Computed values

Hf-doped β-Ga2O3 (C2/m, 4.17% of Ga sites substituted, 1.6×10²¹ cm⁻³), periodic array of neutral dopants, site beside 6 O, at the undoped r2SCAN lattice, site symmetry m / r²SCAN (remark: not checked against measurements) / mean NN distance dNN of Hf: 2.065 angstrom / shortest Hf nearest-neighbor distance: 1.999 angstrom / largest first-shell Hf–neighbor separation: 2.141 angstrom / displacement of the Hf atom from its ideal lattice site: 0.08 angstrom / average first-shell distance around the replaced atom in the undoped lattice: 1.998 angstrom / mean stress-free linear lattice strain: 0.724 %